PBE+rVV10L predicts that the pyrite-type CdS2(001) surface (space group Pa-3) (slab thickness = 6.3 Å) has an electron affinity of 3.89 eV. PBEsol predicts that the Mg2SnSiN4(100) surface (space group I-4) (slab thickness = 11.8 Å) has an E_surf of 2.91 J/m².